[DFT-r2SCAN] Cl₄SSm₂(311) slab (space group C2/c), terminated by 2 Cl over SCl (remark: 4f levels left out): calculated Eg(surface) = 3.65 eV
[DFT-r2SCAN] Y0.733Ca0.267Ge (space group Cmcm), random alloy: mean atomic volume = 23 Å³ per atom
[DFT-HSE06] 4M-yttrium fluoroselenide(012) slab, terminated by F over Se, from the bulk band edges: electron affinity = 3.2 eV
[r2SCAN+rVV10 with HSE06 band edges] ZnTe (zinc telluride) (space group P6₃mc), tellurium self-interstitial, at the allowed chemical potentials that minimize its formation energy: E_form (EF at midgap) = 2.51 eV
[r2SCAN+rVV10] PbGe2Br6 (space group C2/m): energy per unit area required to peel a layer from the bulk = 11.5 meV Å⁻², exfoliation energy E_exf = 56 meV per atom, exfoliation energy relative to a lower-energy bulk stacking = 11.9 meV Å⁻²
[r2SCAN with HSE06 band edges] chalcopyrite As₂BeSn, substitutional oxygen impurity at the arsenic site, at the allowed chemical potentials that minimize its formation energy: E_form at the VBM (q = +1) = 3.78 eV, E_form at the VBM (q = 0) = 3.81 eV, E_form at the VBM (q = -1) = 3.90 eV, E_form at the VBM (q = -2) = 4.88 eV, E_form at the VBM (q = -3) = 6.24 eV
[DFT-HSE06] HgTe0.886S0.114 (space group F-43m), random alloy: calculated bandgap = 0.0 eV
[DFT-r2SCAN] O₃SiSn(001) slab (space group P2/c), terminated by half a layer of O over O, O and Sn₂O, from the bulk band edges: ionization energy = 5.8 eV
[r2SCAN on a learned potential's paths] CaIrO3 (space group Cmcm), Ca migration by the vacancy mechanism, path: the easiest: migration energy barrier = 1.34 eV
[DFT-HSE06] Ac₃IS₈Si₂ (space group C2/c), substitutional zirconium impurity at the actinium site, Wyckoff position 8f (0.2, 0.38, 0.68): (+1/0) CTL above the VBM = 1.98 eV, donor ionization energy (+1/0) = 2.03 eV, acceptor ionization energy (0/-1) = 3.16 eV, (0/-1) CTL below the CBM = 0.84 eV
[DFT-HSE06] HgIn₄P₄S (space group R3m), substitutional nitrogen impurity at the sulfur site (remark: further charges may be stable): (+1/-1) CTL above the VBM = 0.14 eV, (+1/-1) CTL below the CBM = 1.02 eV
[DFT-r2SCAN] double perovskite Ba₂CaMoO₆(111) slab, terminated by half a layer of Ca over Ba, from the bulk band edges: ionization energy = 3.3 eV
[r2SCAN+U] Al4V2O9 (space group P-3c1): total magnetic moment per atom = 0.0 μB per atom
[DD-RSH-CAM] BiSbTe₃ (space group P2/m), substitutional tantalum impurity at the bismuth site (remark: further charges may be stable): (+2/+1) CTL above the VBM = 0.29 eV, (+2/+1) CTL below the CBM = 0.20 eV, (+1/0) CTL above the VBM = 0.42 eV, donor ionization energy (+1/0) = 0.07 eV
[DFT-HSE06] MgZn2(AsO4)2 (space group P21/c), Mo on As's site: (+1/0) CTL above the VBM = 3.83 eV, donor ionization energy (+1/0) = 1.06 eV, acceptor ionization energy (0/-1) = 4.65 eV, (0/-1) CTL below the CBM = 0.24 eV
[DFT-r2SCAN] BiO₆RuSb(10-10) slab (space group P-31c), terminated by Sb (out of RuSb) over half a layer of O, half a layer of O, Ru (out of RuSb) and Bi₂O₄: Sb surface-atom displacement along the outward normal, referenced to the slab center = 0.01 angstrom
[r2SCAN+rVV10 with HSE06 band edges] luzonite-type In₀.₂₅Ga₀.₇₅As, gallium-site vacancy, at the allowed chemical potentials that minimize its formation energy: E_form at the VBM (q = -3) = 4.23 eV
[r2SCAN+rVV10] Cl₆DyNa₃ (space group P2₁/c), self-localized electron: trapping energy E_trap = 0.83 eV, Ec − Et = 1.94 eV, lattice deformation energy = 1.11 eV
[r2SCAN+rVV10 with HSE06 band edges] TiSnO3 (space group P21/m), Cl on O's site, site 2e at 0.81 0.25 0.33: unpaired-spin count for q = +1 = 0.00, unpaired-spin count for q = 0 = 1, unpaired-spin count for q = -1 = 0.00
[DFT-HSE06] alpha-quartz silica (space group P3₂21), substitutional gallium impurity at the silicon site neighboring hydrogen in an interstitial position (remark: shallow levels aren't counted): most positive stable net charge = 1 e, most negative stable charge state = -2 e
[r2SCAN with HSE06 band edges] GeO₆Se₂ (space group Pa-3), substitutional gallium impurity at the germanium site, at the allowed chemical potentials that minimize its formation energy: E_form at the VBM (q = +1) = 1.30 eV, E_form at the VBM (q = 0) = 1.61 eV, E_form at the VBM (q = -1) = 2.78 eV
[DFT-r2SCAN] Zr3CN2 (space group P-3m1), (10-11) surface, ending in N over Zr and N: WF = 3.3 eV
[r2SCAN+rVV10] orthorhombic lead(II) bromide(001) slab, terminated by Br over Pb: bulk CBM minus lowest unoccupied surface-state energy = 0.26 eV, mean tensile surface stress (τ11 + τ22)/2 = 0.2 N/m
[DFT-HSE06] Ge₀.₃₃₃Si₂.₆₆₇N₄ (space group P6₃/m), statistically disordered mixed crystal: calculated bandgap = 5.6 eV